Calculated properties

Crystal & Symmetry & Functional & Result \\
\hline
Sc2MgInN & P4/mmm & DFT (r2SCAN) & quadrupole coupling size (Mg) 10.9 MHz; highest NQR line (Mg) 3.27 MHz; field gradient Vzz (In) -1.33 ×10²¹ V/m²; field gradient's asymmetry (In) 0.00; quadrupole coupling size (In) 24.9 MHz; highest NQR line (In) 4.14 MHz \\
Pb2TiVO6 & I4mm & r2SCAN+U shifted to the HSE06 gap & onset of direct absorption at 1 per μm 3.42 eV; calculated onset above band gap 0.08 eV; onset of direct absorption at 10 per μm 4.16 eV; direct absorption at 589 nm 0.00 per μm; efficiency of an ideal solar cell 0.5 μm thick by direct absorption 1.1 % \\